Computed values

1. monoclinic potassium ruthenium oxide KRuO3(010) slab [No. 14], 8.2 Å thick film: DFT-PBEsol surface energy σ 0.5 J/m^2